Computed values

crystal & space group & method & remark & enthalpy of formation [eV/atom] & experiment \\
\hline
PbCd$_3$S$_2$Se$_2$ & R3m & r2SCAN & - & -0.66 & - \\
U2Fe3Ge & P63/mmc & r2SCAN & doubtful: it includes the strain energy of another functional's geometry & 0.01 & - \\
CsCl-type FeAl & - & MACE-MPA-0 (machine-learned potential) & - & -0.32 & formation enthalpy -50 kJ/mol (B2) \\
GeS$_3$ & P2$_1$/m & LDA & doubtful: it includes the strain energy of another functional's geometry & -0.21 & - \\
Zr$_2$NiGa & P4/mmm & MACE-MPA-0 (machine-learned potential) & - & -0.42 & - \\
Pb$_3$MgTeSSe$_2$ & C2/m & PBEsol & - & -0.61 & - \\
CaMgCoGa$_2$ & P4/mmm & PBEsol & - & -0.25 & - \\
Nb2Ir3Ru3 & P-3m1 & PBEsol & - & -0.37 & - \\